First-principles data

| Crystal | Space group | Case | Functional | Remark | Result |
|---|---|---|---|---|---|
| dissociative electron ionisation of an isolated SnH molecule into Sn⁺, neutral H and 2 outgoing electrons | - | - | ωB97M-V//ωB97X-D3(BJ) | not checked against measurements | thermochemical reaction threshold ΔE(0 K) 9.59 eV |
| 2H-AlN | - | H replacing N (H_N) | hybrid DFT (HSE06) | the host's gap may be too narrow | transition level (2+/0) above E_v 3.17 eV; transition level (2+/0) below E_c 2.43 eV; acceptor level (0/-) above E_v 4.85 eV; acceptor level (0/-) below E_c 0.75 eV; double acceptor level (-/2-) above E_v 5.18 eV; double acceptor level (-/2-) below E_c 0.42 eV |
| layered hexagonal AlN co-doped with 8.33 cat% Ca and 8.33 cat% Ti, held flat | - | zero stress, one Al40Ca4Ti4N48 special quasirandom structure (SQS) | DFT (r2SCAN) | the same calculation in HSE06 missed its lab check | calculated energy band gap (counting any defect levels) 1.49 eV |
| diamond cubic Si | Fd-3m | vanadium interstitial, charge +2, spin 3/2, about Td symmetry, nucleus: Si with 4 Si at 2.34 to 2.42 Å and 1 V at 2.48 Å, 2.48 Å from the atom with the most spin, mean of 4 alike | PBEsol on HSE06 geometries | the isotropic part lacks core polarization | ²⁹Si Fermi contact term 6.47 MHz; ²⁹Si anisotropic hyperfine parameter b (with A∥ = a + 2b) 0.05 MHz |